DFT results

With DFT-r2SCAN, we obtain for Ag8Au2Zn3 in P-1, no. 2 a DOS(E_F) of 0.28 per eV per atom.
With DFT-r2SCAN, we obtain for TaPdAu4 in C2/m, no. 12 a DOS(E_F) of 0.50 per eV per atom.
With DFT-r2SCAN, we obtain for Ni4IrGa5 in P4/mmm, no. 123 a DOS(E_F) of 0.38 per eV per atom.
With DFT-r2SCAN, we obtain for Ta3V7Si6 in P-62m a DOS(E_F) of 0.54 per eV per atom.
Calculations on Nb4AlGeC2 in P-6m2, no. 187 with DFT-r2SCAN yield a DOS(E_F) of 0.30 per eV per atom.
With DFT-r2SCAN, we obtain for BaNiPdAs2 in I-4m2 a DOS(E_F) of 0.69 per eV per atom.
With DFT-r2SCAN, we obtain for Ta4RhC2 in Cmcm a DOS(E_F) of 0.46 per eV per atom.
With r2SCAN+rVV10, we obtain for CuSnSbTe3 in P2_1/m, no. 11 a DOS(E_F) of 0.26 per eV per atom.
With DFT-r2SCAN, we obtain for ScZn2Si in P4/mmm, no. 123 a DOS(E_F) of 0.25 per eV per atom.
Calculations on Fe6CoAl in P4/mmm with DFT-r2SCAN yield a DOS(E_F) of 0.39 per eV per atom.
Calculations on Sc2MnCuC in P4/mmm with DFT-r2SCAN yield a DOS(E_F) of 0.40 per eV per atom.
Calculations on La3Ag4Sn2Ge2 in Immm, no. 71 with DFT-r2SCAN yield a DOS(E_F) of 0.25 per eV per atom.
With DFT-r2SCAN, we obtain for NbIr4Al3 in P4/mmm, no. 123 a DOS(E_F) of 0.22 per eV per atom.
With r2SCAN+rVV10, we obtain for Ba2RhP in Amm2, no. 38 a DOS(E_F) of 0.20 per eV per atom.
Calculations on MnHf3Se6 in R-3 with DFT-r2SCAN yield a DOS(E_F) of 0.30 per eV per atom.
Calculations on Ru4Ga3Ge in Pmmm with DFT-r2SCAN yield a DOS(E_F) of 0.77 per eV per atom.
With DFT-r2SCAN, we obtain for CaLaNi4 in F-43m, no. 216 a DOS(E_F) of 0.95 per eV per atom.
With DFT-r2SCAN, we obtain for LaIrGeO in P4/nmm, no. 129 a DOS(E_F) of 0.18 per eV per atom.
Calculations on Ti6ZnBi in P-6m2, no. 187 with DFT-r2SCAN yield a DOS(E_F) of 0.60 per eV per atom.
With DFT-r2SCAN, we obtain for heazlewoodite (nickel subsulphide) a DOS(E_F) of 0.40 per eV per atom.
With DFT-r2SCAN, we obtain for YZrNi4 in F-43m, no. 216 a DOS(E_F) of 0.74 per eV per atom.
Calculations on Zr4CuAu in P4/mmm, no. 123 with DFT-r2SCAN yield a DOS(E_F) of 0.58 per eV per atom.
With DFT-r2SCAN, we obtain for MgZr2Sn in I4/mmm, no. 139 a DOS(E_F) of 0.53 per eV per atom.
Calculations on Zr3V2Ga3 in P63/mcm with DFT-r2SCAN yield a DOS(E_F) of 0.51 per eV per atom.
Calculations on Ca2Pt3AuAl4 in P-4m2, no. 115 with DFT-r2SCAN yield a DOS(E_F) of 0.48 per eV per atom.
With DFT-r2SCAN, we obtain for SrRh2Ga3 in Cmcm, no. 63 a DOS(E_F) of 0.36 per eV per atom.
Calculations on Y2ScAuO in P4/mmm, no. 123 with DFT-r2SCAN yield a DOS(E_F) of 0.81 per eV per atom.
With DFT-r2SCAN, we obtain for PdAg in P-6m2 a DOS(E_F) of 0.49 per eV per atom.
Calculations on TiV2Sn in Ama2, no. 40 with DFT-r2SCAN yield a DOS(E_F) of 0.76 per eV per atom.
With DFT-r2SCAN, we obtain for Co2Ni in Cmcm, no. 63 a DOS(E_F) of 0.67 per eV per atom.
Calculations on TiAs2Te6 in C2/m with r2SCAN+rVV10 yield a DOS(E_F) of 0.45 per eV per atom.
Calculations on CaIrSn5 in P4/mmm with DFT-r2SCAN yield a DOS(E_F) of 0.32 per eV per atom.